DFT results

Calculations on a neutral Hf-on-Mn antisite in HfNbMnCo in F-43m (32-atom cell, from the pure elements) with PBEsol yield a defect formation energy of 1.87 eV.
Calculations on a neutral vacancy on the magnesium sublattice (VMg) (site 2 of 2) in MgBeSe2 in Cm (48-atom cell, from the pure elements) with PBEsol (remark: doubtful) yield a defect formation energy of 4.51 eV.
Calculations on neutral antisite phosphorus on the arsenic sublattice (PAs) in Sr3Ca3As4P2 in P-62m (36-atom cell, from the pure elements) with rSCAN (remark: doubtful: it includes the strain energy of another functional's geometry) yield a defect formation energy of 0.06 eV.
With r2SCAN+rVV10, we obtain for neutral antisite lithium on the iridium sublattice (LiIr) in LiIrF6 in R-3 (32-atom cell, from the pure elements) a defect formation energy of 5.39 eV.